Calculations on a surface O atom (bonded to 3 Hf, and to Ru of the adsorbate; 1.4 Å below the adsorbate-free surface's top heavy atom; one of 2 alike) beside the adsorbed product of the step O-H* + RuCp2 → O-Ru(C5H5)* + CpH on hydroxylated (-111) surface of monoclinic HfO2 with 2.3 terminal and 2.3 bridging OH groups per nm² (surface concentration Γ = 0.76 nm⁻²) with r2SCAN+rVV10 (remark: the product may have lower forms) yield a distance from O to its nearest bonded Hf neighbour of 2.18 angstrom, a largest bonded O–Hf distance of 2.27 angstrom and a distance from surface O to the bonded Ru atom of the adsorbate of 2.20 angstrom.